| crystal | space group | case | functional | remark | result |
|---|---|---|---|---|---|
| α-quartz SiO2 | P3221 | Sn on Si's site next to interstitial Na, charge 0, spin 1/2, about C1 symmetry, nucleus: O with 1 Si at 1.59 Å and 1 Sn at 1.99 Å, 1.99 Å from the atom with the most spin | r2SCAN on HSE06 geometries | - | quadrupolar coupling constant χ of oxygen-17 3.90 MHz; Voronoi spin population of the atom 0.167 electrons |
| HfSiO4 | I41/amd | Al on Si's site next to a vacancy of O, charge 0, spin 1/2, about Cs symmetry, nucleus: O with 1 Al at 1.72 Å and 2 Hf at 2.11 to 2.13 Å, 1.72 Å from the atom with the most spin | HSE06 | the sign means little, as η is near 1 | quadrupolar coupling constant χ of oxygen-17 -2.52 MHz; electric field gradient asymmetry parameter 0.93 |
| HfO2 | Pca21 | Mg on Hf's site next to Si on Hf's site, charge -3, spin 1/2, about C1 symmetry, nucleus: O with 1 Si at 1.70 Å and 2 Hf at 2.08 to 2.23 Å, 1.7 Å from the atom with the most spin | PBEsol on HSE06 geometries | the electron may be partly the host's own; the sign means little, as η is near 1 | quadrupolar coupling constant χ of oxygen-17 -3.40 MHz |
| β-Ga2O3 | C2/m, #12 | Sb_Ga defect, charge +1, spin 1/2, on the Ga site with 6 O at a mean 2.00 Å, about Cs symmetry, nucleus: O with 2 Ga at 1.85 Å and 1 Sb at 2.07 Å, 2.07 Å from the atom with the most spin | r2SCAN on HSE06 geometries | this charge is never the stable one | quadrupolar coupling constant χ of oxygen-17 6.78 MHz; Voronoi spin population of the atom 0.090 electrons |